PET-MAD-S 1.6 (machine-learned potential) gives Cs2NaBi (space group P6_3/mmc) an elastic constant C44 of 8.22 GPa, a Hill-averaged Poisson ratio of 0.161, a v_L (polycrystal) of 2.278 km s⁻¹, a v_t (polycrystal) of 1.448 km s⁻¹ and a Debye temperature derived from elastic moduli of 130.2 K. LDA predicts that Cd3GeS3Te (space group Amm2) (remark: doubtful: it includes the strain energy of another functional's geometry) has a ΔH_f of -0.43 eV/atom. SCAN gives PdS6Br2 (space group P-1) (+0.5% uniaxial strain along [001]) a computed E_gap of 1.28 eV. PET-OMAD-S (machine-learned potential) predicts that spinel-type lithium molybdate has a v_L (polycrystal) of 5.972 km s⁻¹, a v_t (polycrystal) of 3.376 km s⁻¹ and a Debye temperature derived from elastic moduli of 509.6 K. HSE predicts that SrHfSe3 (strontium hafnium selenide) (space group I4/mcm) has a computed E_gap of 1.45 eV. evGW@r2SCAN predicts that C8H26Al2N4 (space group P-1) (at 6 GPa) has a computed direct gap E_g,dir of 6.910 eV. r2SCANh predicts that AgAuCl4 (silver tetrachloroaurate) (space group C2/m) (+1.5% uniaxial strain along [001]) has a computed E_gap of 1.54 eV. HSE predicts that Rb2CaMgSb2 (space group P-4m2) (-1% uniaxial strain along [001]) (remark: doubtful) has a hole conductivity effective mass (directional harmonic mean) of 0.804 m₀.